Simulation summary

crystal & symmetry & functional & remark & phonon thermal conductivity along the c-axis at 300 K [W/m·K] \\
\hline
ordered In$_{0.25}$Ga$_{0.75}$P$_{0.5}$As$_{0.5}$ & R3m & r²SCAN & doubtful & 14.92 \\